HSE06 on r2SCAN+rVV10 geometries predicts that Ga2Se2Te quintuple layer of α-In2Se3 type (Te-Ga-Se-Ga-Se from the top) (homogeneous switching at fixed cell, polar state with the fourfold cation beneath) (remark: not checked against measurements; not at this method's own saddle) has a ferroelectric switching barrier from the polar form of 34.12 meV per 5-atom cell.
HSE06 on r2SCAN+rVV10 geometries gives AlInSSe2 monolayer (α-In2Se3 type, Se-Al-S-In-Se bottom to top) (homogeneous switching at fixed cell, polar state with the fourfold cation beneath) (remark: not checked against measurements; may be much lower on another path; not at this method's own saddle) a ferroelectric switching barrier from the polar form of 363.63 meV per 5-atom cell.
PBEsol predicts that an α-In2Se3-type monolayer of In2SSe2 (Se-In-S-In-Se from the bottom) (uniform polarization reversal at fixed lattice) (remark: not checked against measurements) has a ΔE_sw of 60.30 meV per 5-atom cell.
LDA gives an α-In2Se3-type monolayer of Ga2SeTe2 (Te-Ga-Se-Ga-Te from the bottom) (uniform polarization reversal at fixed lattice) (remark: not checked against measurements; the gap closes away from the polar form, so it's sensitive to the k-mesh) a ΔE_sw of 9.12 meV per 5-atom cell.